DFT results

At the DFT (LDA) level, Nb2RhAl3 (P63/mmc, no. 194) (remark: doubtful: the average over energy may be far from the value at the Fermi level itself, and can even change the other way) shows a DOS within ~0.4 eV of E_F of 0.550 states/eV per atom. At the optB86b-vdW level, In incorporated on the Si sublattice (In_Si) (3-fold site) in Yb3Si5 (P31m, no. 157) (1/15 substitution) (remark: doubtful) shows a DOS within ~0.4 eV of E_F of 0.417 states/eV per atom. At the DFT-HSE06 level, Ga incorporated on the Al sublattice (Ga_Al) in VAl12 (Im-3, no. 204) (1/24 substitution) shows a DOS within ~0.4 eV of E_F of 0.412 states/eV per atom. At the HSE06+D3(BJ) level, Br incorporated on the Se sublattice (Br_Se) (site 4 of 4) in TaW3Se8 (Imm2, no. 44) (1/16 substitution) shows a DOS within ~0.4 eV of E_F of 0.149 states/eV per atom. At the DFT-PBEsol level, Ti incorporated on the Cr sublattice (Ti_Cr) (site 2 of 2) in GeCr2VSe6 (R3, no. 146) (1/8 substitution) shows a DOS within ~0.4 eV of E_F of 0.463 states/eV per atom, a spin polarization near the Fermi level of 69.01 %, a net spin magnetic moment per cell of 26.78 Bohr magnetons and a largest local magnetic moment (spin contribution) of 2.799 Bohr magnetons. At the r²SCAN+SOC level, a neutral interstitial H atom (H_i) in Ca2InGaN2 (P4mm, no. 99) (24-atom host supercell) (remark: doubtful) shows a DOS within ~0.4 eV of E_F of 0.090 states/eV per atom. At the DFT-PBEsol level, Au incorporated on the Cu sublattice (Au_Cu) (site 4 of 4) in Cu11Al (P-62m, no. 189) (1/33 substitution) (remark: doubtful) shows a DOS within ~0.4 eV of E_F of 0.283 states/eV per atom. According to vdW-DF-cx, hcp In has a DOS within ~0.4 eV of E_F of 0.469 states/eV per atom. According to DFT-r2SCAN, Cu substituting for Ir in Ba6IrPt2 (R-3) (1 in 4) has a DOS within ~0.4 eV of E_F of 0.649 states/eV per atom. According to DFT-PBEsol, Bi incorporated on the Ge sublattice (Bi_Ge) in Ti3Ge (I4/mmm, no. 139) (1/9 substitution) has a DOS within ~0.4 eV of E_F of 1.174 states/eV per atom. According to r²SCAN+SOC, a neutral native N interstitial (N_i) in Zr3TiN4 (Cmmm, no. 65) (32-atom host supercell) has a DOS within ~0.4 eV of E_F of 0.331 states/eV per atom. At the r²SCAN+D3(BJ) level, the neutral Si vacancy (V_Si) in Nb4ZnSi (P4/mcc, no. 124) (24-atom host supercell) shows a DOS within ~0.4 eV of E_F of 0.743 states/eV per atom. At the DFT-PBEsol level, Sc substituting for Co in TlCoF6 (R-3) (1 in 4) shows a DOS within ~0.4 eV of E_F of 0.366 states/eV per atom, a spin polarization near the Fermi level of -92.71 %, a net spin magnetic moment per cell of 12 Bohr magnetons and a largest local magnetic moment (spin contribution) of 3.050 Bohr magnetons. According to DFT-HSE06, Au substituting for Ni in RuNi2Ga3 (P4/mmm) (1 in 8) has a DOS within ~0.4 eV of E_F of 0.269 states/eV per atom. At the DFT-PBEsol level, Hf2TiCrN4 (I-4m2, no. 119) shows a DOS within ~0.4 eV of E_F of 0.444 states/eV per atom, a spin polarization near the Fermi level of 15.99 % and a largest local magnetic moment (spin contribution) of 2.288 Bohr magnetons. According to DFT (LDA), the neutral C vacancy (V_C) (site 1 of 9) in Ge5Si2C9 (Pm, no. 6) (32-atom host supercell) has a DOS within ~0.4 eV of E_F of 0.169 states/eV per atom. According to mBEEF, YZnAl (P-62m, no. 189) has a DOS within ~0.4 eV of E_F of 0.428 states/eV per atom. According to HSE06+D3(BJ), the neutral S vacancy (V_S) (site 2 of 5) in Hf2Zr2S5Te3 (P1, no. 1) (24-atom host supercell) has a DOS within ~0.4 eV of E_F of 0.275 states/eV per atom. According to DFT-PBEsol, Cd incorporated on the Al sublattice (Cd_Al) in Ti5ZnAl2 (C2/m, no. 12) (1/8 substitution) (remark: doubtful: it relaxed to a cell whose proportions differ from the given one's by over 8%) has a DOS within ~0.4 eV of E_F of 1.005 states/eV per atom. At the v2-sregTM level, AlB2-type HfB2 (P6/mmm, no. 191) shows a DOS within ~0.4 eV of E_F of 0.099 states/eV per atom. At the r²SCAN+D3(BJ)-ATM level, Mo incorporated on the Ta sublattice (Mo_Ta) in TaZnAl2 (P4/mmm, no. 123) (1/8 substitution) shows a DOS within ~0.4 eV of E_F of 0.409 states/eV per atom. At the DFT-PBEsol level, RuCo4Si5 (P4/mmm, no. 123) shows a DOS within ~0.4 eV of E_F of 0.662 states/eV per atom. At the DFT-r2SCAN level, Ge3BiGaTe6 (Cm, no. 8) shows a DOS within ~0.4 eV of E_F of 0.298 states/eV per atom. According to DFT-HSE06, Cd incorporated on the Ga sublattice (Cd_Ga) in Sc3Rh4Ga (R-3m, no. 166) (1/4 substitution) has a DOS within ~0.4 eV of E_F of 0.204 states/eV per atom.